Calculated properties

compound  space group  case  theory  remark  calculated widest gap near the Fermi level [eV]  calculated gap between filled and empty levels [eV]
Al<sub>5</sub>B<sub>2</sub>P<sub>7</sub>  Cm  Hg<sub>Al</sub> (site 1 of 3), on 1 of 10 sublattice sites  DFT-PBEsol  doubtful: it relaxed to a cell whose proportions differ from the given one's by over 8%  0.303  0.000
HfSiC<sub>2</sub>  P3m1  P<sub>C</sub> (next to 1 Hf and 3 Si), on 1 of 18 sublattice sites  DFT-PBE  -  1.110  0.000
ordered YTa<sub>0.5</sub>Nb<sub>0.5</sub>O<sub>4</sub>  C2  -  DFT (LDA)  -  3.652  3.652
ordered Ga<sub>0.4</sub>Al<sub>0.6</sub>As  Cm  -  DFT-r2SCAN  -  1.482  1.482